DFT results

At the TASK level, interstitial Ga near the interface of amorphous HfO2 on amorphous InGaZn4O7 (4.0 Å into the amorphous InGaZn4O7 from interface 2, bonded to 5 O at charge +3) (remark: one site in one model; shallow levels aren't counted; includes a wider rearrangement of the stack) shows a stable charge state across the a-InGaZn4O7 band gap of 3 e.
According to HSE06, a regular Al atom (as a self-trapping site) near the interface of amorphous Al2O3 on amorphous InGaZn4O7 (a-Al2O3 side, 2.2 Å from interface 2, site with 4 O nearest neighbors) (remark: one site in one model; shallow levels aren't counted) has a stable charge state across the a-InGaZn4O7 band gap of 0.00 e.